Crystal	Space group	Case	Theory	Remark	Result
monoclinic niobium ditelluride	-	(010)-oriented surface, 3.6 Å thick	r²SCAN	-	density of states within about 0.4 eV of the Fermi level 0.716 states/eV per atom
delafossite PdCoO2	-	neutral palladium vacancy defect, 28 atoms per supercell	PBE	doubtful	density of states within about 0.4 eV of the Fermi level 0.465 states/eV per atom
cubic NiRuCuAl	F-43m, No. 216	palladium on the nickel site, site fraction 1/8	PBEsol	-	density of states within about 0.4 eV of the Fermi level 1.055 states/eV per atom; spin polarisation near the Fermi level -28.47 %; net spin moment of the cell 5.768 μB; largest spin moment on one atom 0.462 μB
tetragonal Hf2CN	P4/mmm, No. 123	hydrogen on the nitrogen site, site fraction 1/8	r²SCAN	-	density of states within about 0.4 eV of the Fermi level 0.224 states/eV per atom
trigonal Hf3TiAl2C2	P3m1, No. 156	-	PBE	-	density of states within about 0.4 eV of the Fermi level 0.344 states/eV per atom
tetragonal HfTi2N3	I4/mmm, No. 139	zirconium on the hafnium site, site fraction 1/5	PBEsol	-	density of states within about 0.4 eV of the Fermi level 0.383 states/eV per atom
trigonal NbSn2S6	P-3m1, No. 164	phosphorus on the sulfur site (site 3 of 3), site fraction 1/24	r2SCAN+D3(BJ)	-	density of states within about 0.4 eV of the Fermi level 0.213 states/eV per atom
ZrTi3Te4P2	-	atomically thin sheet	LDA	-	density of states within about 0.4 eV of the Fermi level 0.472 states/eV per atom
C1b MnAuSb	-	iron on the manganese site, site fraction 1/8	PBE	not the ground state	density of states within about 0.4 eV of the Fermi level 0.564 states/eV per atom; spin polarisation near the Fermi level -46.76 %; net spin moment of the cell 35.41 μB; largest spin moment on one atom 4.091 μB
Mg3Ni18Pt2B6	Fmm2	middle pair	r²SCAN	doubtful	density of states within about 0.4 eV of the Fermi level 0.680 states/eV per atom
hexagonal Li11Mg	P-6m2, No. 187	-	PW91	-	density of states within about 0.4 eV of the Fermi level 0.450 states/eV per atom
rhombohedral ZnSiSb2	R3m, No. 160	-	optB88-vdW	-	density of states within about 0.4 eV of the Fermi level 0.214 states/eV per atom
hexagonal Nb6AlSiC4	P-6m2, No. 187	-	PBE	-	density of states within about 0.4 eV of the Fermi level 0.390 states/eV per atom
NbCrN	P4/nmm	-	PBE	-	density of states within about 0.4 eV of the Fermi level 0.404 states/eV per atom
ZrTiSi2	Pmc21	Nb substituting for Zr (site 2 of 2), 12.5% Nb	rSCAN	-	density of states within about 0.4 eV of the Fermi level 0.355 states/eV per atom
NbMoS4	P-6m2	neutral Mo-on-Nb antisite, 24-atom cell	r2SCAN+rVV10	doubtful	density of states within about 0.4 eV of the Fermi level 0.282 states/eV per atom